Computed values

Formula	Space group	System	experiment	Functional	Remark	Result
La2MgPtO6 (10-1)	P2_1/c	-	-	r2SCAN	-	surface energy 1.63 J/m²
CaSc2O4	Pnma	-	-	r2SCAN for the defects, against the other code's G0W0 band edges	-	p-type doping limit above G0W0's valence-band top 1.12 eV; n-type doping limit below G0W0's conduction-band bottom 0.37 eV
CaZn4O5	P3m1	-	-	r2SCAN	or more	hole mass in the heaviest direction 50 mₑ
ScInTe3	Cmc21	-	-	r2SCAN	-	density 5.24 g/cm³; energy above competing phases 16 meV/atom; cohesive energy 3.58 eV/atom
Ca10AlTi8NbSi10O50	P-1	start: r²SCAN	-	GW (G₀W₀@r2SCAN)	-	calculated band gap 5.42 eV
InAs (001)	P4/nmm	-	InAs (F-43m): work function = 4.55 eV (300 K, photoelectric emission)	r2SCAN+rVV10	-	work function 5.50 eV
Fe2Pt3 (100)	Fdd2	-	-	r2SCAN	on (100), with the saddle 0.57 eV below the gas	barrier to splitting gaseous H2S in r2SCAN 0.00 eV
Bi2SiO5	Cmc21	-	-	DD-RSH-CAM with spin-orbit coupling	-	calculated excess of the least direct gap over the band gap by DD-RSH-CAM 0.00 eV
La6BO6N3	Cmcm	-	-	r2SCAN	-	net moment 0.00 μB per atom
LuAu3	Pmmn	-	-	RPBE	+0.99 eV on another face	adsorption energy of O less that of OH by RPBE 0.76 eV
Cd4SeS3	P-43m	-	-	r2SCAN	-	net moment 0.00 μB per atom
Ra2Sc2O5	Pbam	-	-	r2SCAN, averaged at 300 K, over all directions	-	mean hole mass 4.22 mₑ
Cu2Au5Al	Pbam	-	-	r2SCAN	-	net moment 0.00 μB per atom
KSrVO4	Pnma	(111) surface	-	r2SCAN+rVV10	-	surface energy 0.76 J/m²
Heusler Ru2FeSi	-	-	-	r2SCAN	-	density 9.38 g/cm³; energy above competing phases -75 meV/atom; cohesive energy 5.94 eV/atom; states at Fermi level 0.51 per eV per atom
Ca4Cd3Pb	I4/mmm	-	-	r2SCAN+rVV10	-	net moment 0.00 μB per atom